DFT results

At the r2SCAN level, ordered Cs1.5Rb0.5O (space group #166) shows a volumetric mass density of 4.24 g/cc, an E_hull (compound itself excluded from the hull) of 13 meV atom⁻¹ and a cohesion energy of 2.50 eV/atom.
In experiments on LiInSe2 (orthorhombic, Pna21), the density is 4.47 g/cm³. According to r²SCAN+rVV10, LiInSe2 (space group #166) has a volumetric mass density of 5.45 g/cc, an E_hull (compound itself excluded from the hull) of 36 meV atom⁻¹ and a cohesion energy of 3.41 eV/atom.
At the r2SCAN level, AlVO4 (space group #152) shows a volumetric mass density of 2.54 g/cc and a cohesion energy of 6.10 eV/atom.
Experiment gives FeOCl (Pmmn) a density of 3.606 g/cm³ (single crystal, X-ray density). At the r²SCAN+U level, FeOCl (space group #25) shows a volumetric mass density of 3.14 g/cc.
At the PBE level, Au2CrO6 (space group #15) shows a volumetric mass density of 3.87 g/cc, an E_hull (compound itself excluded from the hull) of 87 meV atom⁻¹ and a cohesion energy of 3.90 eV/atom.
At the r²SCAN+D4 level, P3N3Br8 (space group #8) shows a volumetric mass density of 3.17 g/cc and an E_hull (compound itself excluded from the hull) of 55 meV atom⁻¹.
At the r2SCAN level, GaVO4 (space group #82) shows a volumetric mass density of 2.63 g/cc, an E_hull (compound itself excluded from the hull) of 37 meV atom⁻¹ and a cohesion energy of 5.44 eV/atom.
According to r²SCAN+rVV10, Mg(HF)2(BF4)2 (space group #14) has a volumetric mass density of 2.49 g/cc, an E_hull (compound itself excluded from the hull) of 20 meV atom⁻¹ and a cohesion energy of 4.72 eV/atom.
According to r2SCAN, Li3Y3P4 (space group #166) has a volumetric mass density of 3.63 g/cc, an E_hull (compound itself excluded from the hull) of 2 meV atom⁻¹, a cohesion energy of 4.51 eV/atom and a DOS at EF of 0.03 per eV per atom.
According to r²SCAN+U, CuMg2NiO4 (space group #10) has a volumetric mass density of 5.20 g/cc and an E_hull (compound itself excluded from the hull) of 64 meV atom⁻¹.
According to r2SCAN, Cr2Be3B (space group P63/mmc) (no spin) has a volumetric mass density of 4.85 g/cc, a cohesion energy of 4.31 eV/atom and a DOS at EF of 0.34 per eV per atom.
At the PBEsol level, Ti3O (space group #193) shows a volumetric mass density of 4.92 g/cc and a DOS at EF of 0.60 per eV per atom.
At the r2SCAN level, ScPt2In (space group #225) shows a volumetric mass density of 13.01 g/cc, an E_hull (compound itself excluded from the hull) of 7 meV atom⁻¹, a cohesion energy of 5.46 eV/atom and a DOS at EF of 0.43 per eV per atom.
At the r2SCAN level, Fe2CrO4 (space group #74) shows a volumetric mass density of 5.18 g/cc, an E_hull (compound itself excluded from the hull) of 12 meV atom⁻¹, a cohesion energy of 5.34 eV/atom and a DOS at EF of 0.41 per eV per atom.
Experiment gives NaTaO3 (Pnma) a density of 7.127 g/cm³ (single crystal). At the r2SCAN level, NaTaO3 (space group #148) shows a volumetric mass density of 6.54 g/cc, an E_hull (compound itself excluded from the hull) of 29 meV atom⁻¹ and a cohesion energy of 6.36 eV/atom.
Experiment gives SnBr2 (Pnma) a density of 4.923 g/cm³ and a cohesive energy of 2.71 eV per atom (heats of formation). At the r²SCAN+rVV10 level, SnBr2 (space group I41/amd) shows a volumetric mass density of 4.45 g/cc, an E_hull (compound itself excluded from the hull) of 68 meV atom⁻¹ and a cohesion energy of 2.91 eV/atom.
According to r2SCAN, SrLu2SnO6 (space group #4) has a volumetric mass density of 8.21 g/cc, an E_hull (compound itself excluded from the hull) of 56 meV atom⁻¹ and a cohesion energy of 6.19 eV/atom.
According to r2SCAN, Na2NiP2O7 (space group P-1) has a volumetric mass density of 3.43 g/cc, an E_hull (compound itself excluded from the hull) of 21 meV atom⁻¹ and a cohesion energy of 5.01 eV/atom.
At the r²SCAN+D4 level, TeClF5 (space group #4) shows a volumetric mass density of 3.45 g/cc and an E_hull (compound itself excluded from the hull) of 7 meV atom⁻¹.
In the lab, VO (Fm-3m) shows a density of 5.76 g/cm³ (288 to 298 K). At the r²SCAN+U level, VO (space group #59) shows a volumetric mass density of 5.55 g/cc.
At the PBE level, YMgScO4 (space group #36) shows a volumetric mass density of 4.54 g/cc, an E_hull (compound itself excluded from the hull) of 62 meV atom⁻¹ and a cohesion energy of 6.44 eV/atom.
At the PBE level, FeNiB2 (space group Pmc21) shows a volumetric mass density of 7.16 g/cc, an E_hull (compound itself excluded from the hull) of -9 meV atom⁻¹, a cohesion energy of 5.87 eV/atom and a DOS at EF of 0.14 per eV per atom.
According to r2SCAN, FeCr3O6 (space group #146) has a volumetric mass density of 5.24 g/cc, an E_hull (compound itself excluded from the hull) of 15 meV atom⁻¹ and a cohesion energy of 5.45 eV/atom.
At the r2SCAN level, CuRhSe2 (space group #156) shows a volumetric mass density of 7.19 g/cc, an E_hull (compound itself excluded from the hull) of 140 meV atom⁻¹, a cohesion energy of 3.88 eV/atom and a DOS at EF of 0.18 per eV per atom.
At the r2SCAN level, LiMn2As2 (space group #71) shows a volumetric mass density of 4.15 g/cc, a cohesion energy of 3.23 eV/atom and a DOS at EF of 0.194 per eV per atom.
According to r²SCAN+rVV10, Ba2Ag2ZnO2Se2 (space group #64) has a volumetric mass density of 6.84 g/cc, an E_hull (compound itself excluded from the hull) of 9 meV atom⁻¹ and a cohesion energy of 4.26 eV/atom.
According to r²SCAN+rVV10, Tl2Pb6Te7 (space group #225) has a volumetric mass density of 8.07 g/cc, an E_hull (compound itself excluded from the hull) of 166 meV atom⁻¹, a cohesion energy of 3.02 eV/atom and a DOS at EF of 0.34 per eV per atom.
According to r2SCAN, CsBaTa2S6 (space group #164) has a volumetric mass density of 5.37 g/cc, an E_hull (compound itself excluded from the hull) of 11 meV atom⁻¹ and a cohesion energy of 5.21 eV/atom.
At the r²SCAN+U level, ordered Na0.5Li0.5NiF3 (space group #146) shows a volumetric mass density of 3.97 g/cc.
According to r²SCAN+rVV10, U2O3Cl4 (space group #12) has a volumetric mass density of 5.42 g/cc, an E_hull (compound itself excluded from the hull) of 21 meV atom⁻¹ and a cohesion energy of 5.60 eV/atom.
At the r2SCAN level, CsAl(SO4)2 (space group #147) shows a volumetric mass density of 3.33 g/cc, an E_hull (compound itself excluded from the hull) of -40 meV atom⁻¹ and a cohesion energy of 4.81 eV/atom.
At the r2SCAN level, Ti5Be2B4 (space group #44) shows a volumetric mass density of 4.16 g/cc, an E_hull (compound itself excluded from the hull) of 45 meV atom⁻¹, a cohesion energy of 5.74 eV/atom and a DOS at EF of 0.34 per eV per atom.